First-principles data

Calculations on Cu at a substitutional site (Cu_{Ge}) in Ge-I (at the measured lattice, charge -2, spin 1/2, about Cs symmetry, nucleus: Ge with 1 Cu at 2.30 Å and 3 Ge at 2.43 to 2.47 Å, 3.73 Å from the atom with the most spin, mean of 2 alike) with r²SCAN on HSE06 geometries (remark: probably depends on the cell's size; sensitive to the k-mesh; the isotropic part lacks core polarization) yield a ⁷³Ge Fermi contact hyperfine interaction of -18.0 MHz and an anisotropic ⁷³Ge hyperfine coupling constant b (A∥ = a + 2b) of -2.01 MHz. With r²SCAN on HSE06 geometries, we obtain for a complex of an Al substitutional on Ge and a F substitutional on O (Al_{Ge}–F_{O}) in hexagonal GeO₂ (charge +1, spin 1/2, about C1 symmetry, nucleus: Ge with 4 O at 1.72 to 1.84 Å, 1.84 Å from the atom with the most spin) (remark: HSE06, which gave the structure, may spread the hole too far; the isotropic part lacks core polarization) a ⁷³Ge Fermi contact hyperfine interaction of 11.2 MHz and an anisotropic ⁷³Ge hyperfine coupling constant b (A∥ = a + 2b) of 0.35 MHz.